Computed values

* B3 magnesium selenide: r2SCAN, for one domain at 0 K size of the longitudinal piezoelectric coefficient d along c 0.0 pC/N
* zinc oxide in F-43m: r2SCAN+rVV10, for one domain at 0 K size of the longitudinal piezoelectric coefficient d along c 0.0 pC/N
* wurtz-stannite Ag2CdGeS4: r2SCAN, for one domain at 0 K size of the longitudinal piezoelectric coefficient d along c 9.0 pC/N
* Mg3CdS4 (magnesium cadmium sulfide) in P-43m: r2SCAN+rVV10, for one domain at 0 K size of the longitudinal piezoelectric coefficient d along c 0.0 pC/N
* CrSnSbO6 in P42nm: r2SCAN+U, for one domain at 0 K size of the longitudinal piezoelectric coefficient d along c 0.2 pC/N
* benitoite-type BaSi4O9: r2SCAN, for one domain at 0 K size of the longitudinal piezoelectric coefficient d along c 0.0 pC/N